DFT results

Compound; Symmetry; System; Method; Remark; Result; experiment
ordered Sn₀.₂₅Ge₀.₇₅; Imm2; (010) surface plane, 6.8 Å layer with hydrogen surface passivation; HISS; doubtful: this k-mesh is coarse for a metal; CBM depth below vacuum 4.02 eV; -
Rh₇Al; Fm3̄m; copper replacing rhodium (Cu_{Rh}) (next to 2 Al and 10 Rh), site fraction 1/28; r²SCAN+SOC; doubtful; substitution energy 0.38 eV; -
H₂NiC₂N₄; Pnnm; -; DFT (PBEsol); doubtful; calculated largest eigenvalue gap in the neighborhood of the Fermi level 1.444 eV; -
Zn₂In₂S₅; R3m; -; HSE06+D3(BJ); -; "calculated largest eigenvalue gap in the neighborhood of the Fermi level 1.106 eV; calculated HOMO-LUMO gap 1.106 eV"; band gap = 2.5 eV (IIIa, 300 K, direct, E perpendicular to c, reflection)
Cs₂SrMnBr₆; P3̄m1; (101̄0) surface plane, 20.0 Å slab; HISS; -; calculated energy band gap 5.14 eV; -
Nb₃W₅; Im3̄m; neutral interstitial carbon atom (Cᵢ), supercell size: 32 atoms, chemical potential limit: W-rich; r2SCAN meta-GGA; -; formation energy 0.49 eV; -
LuPtAl; Pnma; neutral Lu vacancy, 24-atom cell; r2SCAN meta-GGA; -; "average outward movement of the atoms coordinating the defect site -0.003 Å; displacement d_max of the most displaced host atom 0.149 Å"; -
Rh₃NiAl₆; P3m1; neutral nickel on the rhodium site (Ni_{Rh}) (site 2 of 3), 30-atom simulation cell; AM05; -; density of states N(E) averaged over approximately EF ± 0.4 eV 0.457 states/eV per atom; -
Y3Cu2In3; P-62m; -; DFT-LDA; doubtful: it includes the strain energy of another functional's geometry; E_form -0.47 eV/atom; -
HfZrPtS6; P3m1; neutral S vacancy (site 3 of 6), 36-atom cell, from the pure elements; rVV10; doubtful: the cell isn't fully relaxed; formation energy 3.86 eV; -
InGa3AlAs3Sb2; Cm; -; MACE-MPA-0+D3(BJ) (machine-learned potential); -; "VRH shear modulus G 25.28 GPa; E_VRH 66.42 GPa; maximum phonon frequency at Γ (simulation cell) 339.6 cm-1; mixing enthalpy with respect to R3m Ga₄AlAs₃Sb₂ and R3m In₄AlAs₃Sb₂ 6.451 meV per atom; VRH Poisson's ratio 0.314; HV (empirical estimate) 3.817 GPa"; -
Y₅Ge₃; P6₃/mcm; cadmium replacing germanium (Cd_{Ge}), site fraction 1/12; DFT-LDA; -; density of states N(E) averaged over approximately EF ± 0.4 eV 0.736 states/eV per atom; -
AgInGa₂; P4/mmm; neutral gallium on the silver site (Ga_{Ag}), 32-atom simulation cell; DFT (PBEsol); -; density of states N(E) averaged over approximately EF ± 0.4 eV 0.368 states/eV per atom; -
In2Al3PAs4; I-4m2; Si substituting for As (site 1 of 2), 1 in 12; r2SCAN meta-GGA; -; substitution energy 2.11 eV; -
ordered Ga₀.₈₇₅Al₀.₁₂₅P₀.₅As₀.₅; R3m; neutral arsenic vacancy (V_{As}) (site 1 of 4), 48-atom simulation cell; SCAN+rVV10; doubtful: the moment doesn't fit the electron count, so bands are partly filled on this k-mesh; "calculated largest eigenvalue gap in the neighborhood of the Fermi level 0.305 eV; calculated HOMO-LUMO gap 0.000 eV"; -
CdSnPSb; I2₁2₁2₁; -; r2SCAN meta-GGA; -; "cell parameter a 6.171 Å; b 6.299 Å; unit-cell parameter c 12.32 Å"; -
chalcopyrite ZnGeP₂; -; niobium replacing germanium (Nb_{Ge}), site fraction 1/8; r2SCAN meta-GGA; -; "cell parameter a 5.452 Å; unit-cell parameter c 10.84 Å; average bond length at the dopant site (4 nearest neighbors) 2.414 Å; relative change in mean atomic volume 1.138 %"; -
Pb5SnS4Se2; P-3m1; (10-10) surface, 7.3 Å film; HSE06 hybrid DFT; -; calculated Eg^dir 1.488 eV; -
SrMgAg₅; I4̄m2; neutral interstitial hydrogen atom (Hᵢ), 28-atom host supercell, chemical potentials taken from the elemental phases; r²SCAN+SOC; doubtful: it includes the strain energy of another functional's geometry; formation energy 0.21 eV; -
NaSr₄B₃N₆; Im3̄m; neutral boron on the nitrogen site (B_{N}), 28-atom simulation cell; r2SCAN meta-GGA; -; "average outward movement of the atoms coordinating the defect site 0.318 Å; displacement d_max of the most displaced host atom 0.318 Å"; -
Ti2AlN; P63/mmc; Bi substituting for Ti, 1 in 16; r2SCAN meta-GGA; -; "cell parameter a 2.992 Å; unit-cell parameter c 14.03 Å; average bond length at the dopant site (3 nearest neighbors) 2.698 Å; relative change in mean atomic volume 4.016 %"; -
Sr₃In₄Al₂; C2/m; -; vdW-DF; -; density of states N(E) averaged over approximately EF ± 0.2 eV 0.416 states/eV per atom; -
Sr₃Ti₂O₆; I4/mmm; -; r2SCAN meta-GGA; -; cell volume per atom 13.9 Å³/atom; -
Au3In4Sn2; P-3m1; -; DFT (PBEsol); -; density of states N(E) averaged over approximately EF ± 0.4 eV 0.360 states/eV per atom; -
HfAu₅Zn₄; P4/mmm; (110) surface plane, 6.6 Å slab; HSE06 hybrid DFT; doubtful; density of states N(E) averaged over approximately EF ± 0.2 eV 0.398 states/eV per atom; -
Rh₃Cu₃Ag; Cmcm; -; DFT (PBEsol); -; "density of states N(E) averaged over approximately EF ± 0.4 eV 0.973 states/eV per atom; mixing enthalpy with respect to I4/mmm Rh₃Cu₄ and I4/mmm Rh₃Ag₄ 26.01 meV per atom"; -
TaMoSi; Pnma; (100) surface, 6.8 Å film; r2SCAN meta-GGA; -; calculated energy band gap 0.00 eV; -
Sn3GeS4Se4; P222; -; HSE06+D3(BJ); doubtful: it includes the strain energy of another functional's geometry; mixing enthalpy with respect to Pccm SnSSe and Pccm GeSSe 8.810 meV per atom; -
FeIr₆Pt; P4/mmm; neutral iron vacancy (V_{Fe}), 32-atom host supercell, chemical potentials taken from the elemental phases; DFT (PBEsol); -; formation energy 2.47 eV; -
ordered In₀.₆Al₀.₄P₀.₈As₀.₂; Imm2; (010) surface plane, 8.1 Å slab; HSE06 hybrid DFT; -; calculated Eg^dir 2.171 eV; -
Ge2Si; P21; (100) surface, 11.7 Å film, hydrogen-capped; TPSS; doubtful: it includes the strain energy of another functional's geometry; surface energy referenced to the bulk and molecular H₂ 0.339 J/m²; -
Rh₅Ge₇; I4mm; neutral germanium vacancy (V_{Ge}) (site 3 of 3), 36-atom simulation cell; HSE03; doubtful: the average over energy may be far from the value at the Fermi level itself, and can even change the other way; density of states N(E) averaged over approximately EF ± 0.4 eV 0.356 states/eV per atom; -